Simulation summary

gas-phase ligand exchange between MoOCl4 and SiH2I2 to form MoOCl3I and SiH2ClI
functional: CCSD(T)//ωB97X-D3(BJ)
remark: not checked against measurements; its basis overbinds saddles with such heavy atoms, so the barrier is probably too low
enthalpy of activation at 298 K (singlet pathway, from separated reactants): 63.1 kJ mol⁻¹

gaseous AuMe3(vtms), vtms: vinyltrimethylsilane
functional: ωB97M-V//PBE0-D3(BJ)
ground-spin-state multiplicity: 1

silanol-terminated alpha-quartz SiO2 (0001) surface (9.7 geminal OH/nm²) after a HF uptake of 2.8 molecules/nm², reaction HF(g) → HF(surface, split or whole), surface area of 1.44 nm² per cell
functional: (RPA+rSE)@PBEsol//r2SCAN+rVV10
remark: not checked against measurements
mean differential reaction energy over the range from zero to this coverage: -0.74 eV

Ru(EtCp)2 adsorbed on hydroxylated α-Al2O3(0001), with 15.3 bridging OH per nm², coverage 0.73 per nm², intact
functional: r2SCAN+rVV10
net QTAIM charge of the adsorbate: 0.00 e
change in vacuum level on adsorption: 0.02 eV

gaseous Al(CH3CH(CH2)CH3)2(CH3)
functional: PBE0-D3(BJ)
closest aluminum-carbon contact between central atom and ligand: 1.960 Å
longest Al-C bond length from the central atom to a ligand: 1.969 Å
intrinsic atomic orbital (IAO) charge on the central Al: 1.12 e
QTAIM charge on the central Al atom: 2.29 e

MoO2I2 (g) + 3 CH3CH2OH (g) = Mo (s) + 3 CH3CHO (g) + 2 H2O (g) + 2 HI (g)
functional: ωB97M-V with measured sublimation enthalpies
remark: this method missed its lab check
change in enthalpy on reaction, ΔH, at 298 K: 1.02 eV

the gas-phase ion-pair formation e⁻ + AsH2 → AsH⁺ + H⁻ + e⁻
functional: B2GP-PLYP-D3(BJ)//ωB97X-D3(BJ)
remark: not checked against measurements
thermochemical threshold at 0 K: 11.83 eV

oxygen vacancy (V_O) in amorphous indium gallium zinc oxide with In:Ga:Zn = 2:3:1, structure 8, 174 atoms per cell
functional: HISS
remark: a learned potential made the glass; not checked against measurements; the highest saddle's energy is only estimated; corrected for the glass's own relaxation
Em (long-range, from the deepest site), q = +2: 1.43 eV

SiO2/Si(111) interface, Si atom (bonded to 4 Si at 2.34 to 2.37 Å; 1.5 Å into the Si from the interface) in a stack
functional: PBEsol ΔSCF on HSE06 geometries
remark: atoms' shifts narrowly missed their lab check; one small model of the interface; the frozen core made Si's shifts 12% too large in test molecules
Si 2p XPS peak shift towards higher binding energy from the average position inside the elemental silicon: -0.21 eV
initial-state ΔBE(Si 2p) vs. mean line in the Si interior: -0.31 eV
core-hole screening contribution to the Si 2p shift with respect to the average line inside the elemental silicon: 0.10 eV

gas-phase reaction SnH3(NHMe) → SnH3 + NHMe
functional: PBE0-D3(BJ)
remark: not checked against measurements
bond strength as the dissociation enthalpy at T = 298 K: 262.9 kJ mol⁻¹
molar reaction entropy Δ_rS_m at 298 K and 1 bar: 156 J/(mol K)

elementary step *CCCC → 2 *C2 on the Ru/Si-terminated (110) facet of CsCl-structured RuSi
functional: harmonic transition-state theory on RPBE//rev-vdW-DF2
remark: the surface itself rearranges
log10(k1/s⁻¹), forward step, T = 200 °C: 1.8
log10(k1/s⁻¹), forward step, T = 300 °C: 3.8
log10(k1/s⁻¹), forward step, T = 400 °C: 5.1

monoclinic HfO2 (P21/c), interstitial Ta, net spin 1 μB at charge +2 and 0 μB at charge +1
functional: HISS
remark: the host also self-traps holes; such values missed their lab check
luminescence band width at 0 K for capture of a hole by the defect with charge +1: 0.46 eV